DFT results

| Crystal | Space group | Theory | DOS effective mass m$_{d}$* for holes [mₑ] | Smallest vertical gap to the next band up among states near the conduction band edge [eV] | Smallest principal value of the conduction-band effective mass tensor [mₑ] | Maximum directional electron effective mass [mₑ] | Energy separation to the next conduction band at the CBM [eV] | Minimum eigenvalue of the hole effective-mass tensor [mₑ] |
|---|---|---|---|---|---|---|---|---|
| LiZnSnSbO6 | R3 | r2SCAN+rVV10 | 5.75 | 4.34 | 0.30 | 0.32 | 4.45 | 2.84 |